Calculated properties

Task: estimate the r2SCAN shifted to the HSE06 gap result for NpCaK₂F₈ in I4̄m2, no. 119.
Answer: refractive index in the long-wavelength limit 1.49, optical dielectric constant 2.21, refractive index at 589 nm 1.49, birefringence in the long-wavelength limit 0.001, Δn at 589 nm 0.001 and constringence 83

Task: estimate the r2SCAN meta-GGA result for K₂Pu₃O₁₄Se₂ in P1̄, no. 2.
Answer: electron effective mass at 8° from the normal to the bc plane 36 m_e

Task: estimate the r2SCAN+rVV10 result for Au₃CuSr₂Sb₄ in P4̄m2, no. 115.
Answer: avg. Bader charge (Sr) 1.47 e, avg. Bader charge (Cu) 0.01 e, avg. Bader charge (Au) -0.84 e and avg. Bader charge (Sb) -0.11 e

Task: estimate the r2SCAN+U result for PuAg₂Cs₃Cl₉ in P3̄m1, no. 164.
Answer: electronic DOS at the Fermi energy 0.38 per eV per atom

Q: What does r2SCAN meta-GGA give for GaCuRh₂Y₄ in P4/mmm, no. 123?
A: The real part of the dielectric constant at a wavelength of 633 nm is -1.3 and the imaginary part of the dielectric constant at a wavelength of 633 nm is 8.0.

Q: What does r2SCAN+rVV10 shifted to the HSE06 gap give for PoS in P1, no. 1?
A: The calculated excess of the optical onset over the energy gap is 0.41 eV, the direct optical absorption onset E_onset at 10 μm⁻¹ is 1.79 eV, the direct optical absorption coefficient α at λ = 589 nm is 53 per μm and the η_max of an ideal 0.5 μm thick solar cell (direct transitions only) is 22.4 %.

Q: What does r2SCAN meta-GGA give for BiCs₃F₆ in P2₁/c, no. 14?
A: The effective electron mass in the b direction is 1.4 m_e, the electron mass 15° off the a-axis is 3.0 m_e and the electron effective mass along a direction 15° from the reciprocal axis c* is 3.4 m_e.

Q: What does r2SCAN meta-GGA give for Zn₂Ca in P6₃/mmc, no. 194?
A: The spectral width of the hyperbolic regime is 0.00 eV and the average interband contribution to Im(ε) in the 800–2500 nm range is 40.

Task: estimate the r2SCAN+U result for Ni₂BiSmO₆ in R3, no. 146.
Answer: m_h* (ab plane) 6.5 m_e and hole effective mass along c 5.2 m_e

Q: What does r2SCAN with spin–orbit coupling give for BiMg₂Rb₂Sb in P4mm, no. 99?
A: The valence-band spin splitting is 0.00 meV, the SOC-induced conduction-band spin splitting is 0.00 meV and the spin-splitting coefficient α_CB is 0.12 eV Å.

Q: What does r2SCAN+rVV10 give for stannite HgCu₂GeTe₄ in I4̄2m, no. 121?
A: The CIE 1976 lightness is 65, the color coordinate a* is 2, the CIELAB yellow-blue coordinate b* is -3 and the chroma (C*_ab) is 4.

Q: What does r2SCAN meta-GGA give for Ni₅HfSb in P4/mmm, no. 123?
A: The PDOS(E_F) of hafnium 5d orbitals per eV per atom of Hf is 0.23, the PDOS(E_F) of nickel 3d orbitals per eV per atom of Ni is 0.43, the PDOS(E_F) of antimony 5s orbitals per eV per atom of Sb is 0.091 and the PDOS(E_F) of antimony 5p orbitals per eV per atom of Sb is 0.34.

Task: estimate the r2SCAN+rVV10 result for C₁₃H₁₉ClGeN₂ in P1̄, no. 2.
Answer: electron occupation of the 2p subshell per nitrogen atom 3.5, occupied N 2p band center relative to the valence band maximum -4.89 eV, electron occupation of the 1s subshell per hydrogen atom 0.7, occupied H 1s band center relative to the valence band maximum -5.55 eV, electron occupation of the 4s subshell per germanium atom 1.6 and occupied Ge 4s band center relative to the valence band maximum -5.43 eV

Task: estimate the r2SCAN meta-GGA result for Cu₂RhLa₂ in C2/m, no. 12.
Answer: electronic DOS at the Fermi energy 0.67 per eV per atom

Task: estimate the r2SCAN+U result for LiTlPuCl5 in C2/c.
Answer: avg. Bader vol. (Li) 3.8 Å³, avg. Bader vol. (Tl) 34.8 Å³, avg. Bader vol. (Pu) 20.5 Å³ and avg. Bader vol. (Cl) 36.2 Å³

Task: estimate the r2SCAN meta-GGA result for Y2IrCu3Ga4 in P-4m2.
Answer: spectral width of the hyperbolic regime 0.00 eV and average interband contribution to Im(ε) in the 800–2500 nm range 43

Q: What does HSE06 hybrid DFT give for Pu₂SrO₈ in C2/m, no. 12?
A: The calculated VBM–CBM gap is 2.73 eV.

Q: What does r2SCAN meta-GGA give for AlMn₂Y in Pmc2₁, no. 26?
A: The avg. Bader charge (Y) is 1.51 e, the avg. Bader charge (Mn) is -0.49 e and the avg. Bader charge (Al) is -0.54 e.

Q: What does r2SCAN meta-GGA give for RhNi₁₂Co₃ in P4/mmm, no. 123?
A: The magnetic moment per atom is 0.99 μB/atom.

Q: What does r2SCAN meta-GGA give for Nb₂ZrZnO₈ in P2, no. 3?
A: The electron density-of-states effective mass is 5.0 m_e, the 300 K effective density of conduction-band states N_C is 2.8e+20 cm⁻³, the energy distance from the lowest conduction band to the next is 0.07 eV, the hole mass is 3.4 m_e, the density-of-states mass m_d* for holes is 6.0 m_e and the N_V (300 K) is 3.7e+20 cm⁻³.

Task: estimate the r2SCAN meta-GGA result for Ir₃RhTi₄ in I4/mmm, no. 139.
Answer: product of resistivity and electron mean free path along the least favourable axis 9.39 ×10⁻¹⁶ Ω m²

Q: What does HSE06 hybrid DFT give for Mg₂BaO₃ in Immm, no. 71?
A: The calculated smallest valence-to-conduction band separation at the same k-point is 4.93 eV and the calculated E_g^SOC is 4.71 eV.

Q: What does r2SCAN meta-GGA give for FrLiSO4 in Pnma?
A: The avg. Bader charge (Fr) is 0.92 e, the avg. Bader charge (Li) is 0.91 e, the avg. Bader charge (S) is 4.10 e and the avg. Bader charge (O) is -1.48 e.

Q: What does r2SCAN meta-GGA give for CuLi₂SbS₄ in I4̄2m, no. 121?
A: The energy above the hull (EAH) is 21 meV/atom, the cohesive energy per atom is 3.43 eV per atom, the volumetric mass density is 3.29 g/cm3 and the ΔE_f with SOC is -0.748 eV per atom.